amorphous InGaZnO₄, Ga atom (bonded to 4 O; 2.90 Å from the defect) at an O vacancy holding one H (charge -1; as H on metal; the missing O was bonded to 2 Ga and 1 Zn; nearest metals Ga at 1.9 Å, Zn at 2.5 Å, Ga at 2.9 Å, Ga at 3.1 Å and In at 3.6 Å)
functional: HSE06 on r2SCAN geometries
remark: such values missed their lab check; a learned potential made the glass; metals trap two of the electrons, and in HSE06 such forms are almost never as stable as charge +1; includes a lasting rearrangement of the glass
⁷¹Ga NMR quadrupolar coupling parameter C_Q: 14.6 MHz